At the DFT (LDA) level, ordered PbGeTe0.5Se1.5 [#8] shows a formation energy of -0.30 eV/atom.